PBEsol on HSE06 geometries run on monoclinic ZrO2 in P21/c, C on O's site next to Sc on Zr's site, charge +1, spin 1, on the O site with 3 Zr at a mean 2.09 Å, about C1 symmetry, nucleus: Zr with 6 O at 2.10 to 2.23 Å and 1 C at 2.37 Å, 2.37 Å from the atom with the most spin (remark: the isotropic part is numerically unsure by about 3 MHz; the isotropic part lacks core polarization) finished: isotropic hyperfine parameter a for zirconium-91 = -33.9 MHz
PBEsol on HSE06 geometries run on HfZrO4 in Pc, Sc on Hf's site next to a vacancy of O, polar orthorhombic phase, Hf and Zr in alternate (001) planes, charge 0, spin 1/2, on the O site with 2 Hf and 1 Zr at a mean 2.11 Å, about C1 symmetry, nucleus: Zr with 6 O at 2.02 to 2.22 Å, with the most spin (remark: the isotropic part is numerically unsure by about 3 MHz; the isotropic part lacks core polarization) finished: isotropic hyperfine parameter a for zirconium-91 = -73.7 MHz